Computed values

V3OF5 (C2/m) by HSE06 → theoretical energy gap 0.47 eV
Tl8HgO4 (C2/m) by HSE06 → theoretical energy gap 0.11 eV
CsRb3Zn2H8 (P-3m1) by HSE06 → theoretical energy gap 3.99 eV
CsLiLa2S4 (Cmcm) by HSE06 → theoretical energy gap 2.84 eV
Bi24V2O41 (P222) by HSE06 → theoretical energy gap 2.80 eV
Pd2VSe6 (C2/m) by HSE06 → theoretical energy gap 0.00 eV
C18H5F5 (P-1) by HSE06 → theoretical energy gap 2.88 eV
La5AlSi2O13 (Pm) by HSE06 → theoretical energy gap 6.11 eV
KAgHfTe3 (P21/m) by r²SCAN+rVV10 → theoretical energy gap 0.36 eV
BaScZn2 (P4/mmm) by r²SCAN → theoretical energy gap 0.00 eV
La2Co15Al2 (R-3m) by r²SCAN → theoretical energy gap 0.00 eV
NbRhCuGa (F-43m) by r²SCAN → theoretical energy gap 0.18 eV
LiPbMnO4 (Imma) by HSE06 → theoretical energy gap 1.93 eV
LiMnBr4 (P2/m) by HSE06 → theoretical energy gap 0.34 eV
La2Y3Ni2 (C2/m) by r²SCAN → theoretical energy gap 0.00 eV
Sr5MgIn4 (P4/mmm) by r²SCAN → theoretical energy gap 0.00 eV
Sr2CaPbBr8 (P2/m) by r²SCAN+rVV10 → theoretical energy gap 4.06 eV
K3Al2P3 (P21/m) by HSE06 → theoretical energy gap 2.56 eV
Na2SiH6 (Fm-3m) by r²SCAN → theoretical energy gap 2.00 eV
MgAg12Al3 (P4/mmm) by r²SCAN → theoretical energy gap 0.00 eV
Cs3GaO3 (C2/m) by HSE06 → theoretical energy gap 4.26 eV
NaTlGa2Te4 (I422) by HSE06 → theoretical energy gap 1.58 eV
Na2YTiS4 (P2/m) by HSE06 → theoretical energy gap 1.66 eV
SnReF6 (Fm-3m) by r²SCAN → theoretical energy gap 2.67 eV